Calculated properties

transition-state theory on HSE06-D3(BJ)//r2SCAN+rVV10 with a ωB97M-V cluster correction predicts that the reaction N-SiCl3* + NH2 → N-SiCl2(NH2)* + Cl (ligand's substitution by a radical; following N-H* + SiCl4 → N-SiCl3* + HCl; the grafted Si is bonded to one NH of the surface) on NH₂/NH-terminated β-Si₃N₄(0001) (6.0 NH₂ nm⁻², 6.0 NH nm⁻²) (1.50 nm² surface cell) (remark: not checked against measurements; its electronic state is in doubt; the products lie above the transition state) has a log10 of the rate of crossing the barrier in s⁻¹ (from the gas at 1 Torr, per free site, 100 °C) of -0.1, a log10 of the rate of crossing the barrier in s⁻¹ (from the gas at 1 Torr, per free site, 200 °C) of 0.4, a log10 of the rate of crossing the barrier in s⁻¹ (from the gas at 1 Torr, per free site, 300 °C) of 0.7, a log10 of the rate of crossing the barrier in s⁻¹ (from the gas at 1 Torr, per free site, 400 °C) of 0.9, a log10 of the rate constant of crossing the barrier in s⁻¹ (from the start of the path, 100 °C) of 6.1 and a log10 of the rate constant of crossing the barrier in s⁻¹ (from the start of the path, 200 °C) of 7.2.
DFT (r2SCAN) gives an additional F atom in a-Ta₇₅Si₂₅ (single supercell, lowest-energy position, d(Ta) = 2.09, 2.17, 2.21, 2.22 Å) (remark: a learned potential made the glass) a vibrational frequency of F in the fixed host (lowest of three modes) of 308 cm⁻¹, a vibrational frequency of F in the fixed host (middle of three modes) of 392 cm⁻¹ and a vibrational frequency of F in the fixed host (highest of three modes) of 432 cm⁻¹.